Nd12ScMg45 [No. 160]
functional: r2SCAN
bulk modulus: 41 GPa